crystal  symmetry  system  functional  theoretical maximum gap around the Fermi energy [eV]  theoretical energy of the lowest unoccupied state relative to the highest occupied state [eV]  total magnetic moment per cell [Bohr magnetons]  largest atomic spin magnetic moment [Bohr magnetons]
ZnSnSiO₅  Amm2, No. 38  neutral vacancy on the Zn sublattice (2-fold site), 48-atom cell  DFT-HSE06  1.623  0.000  2  0.293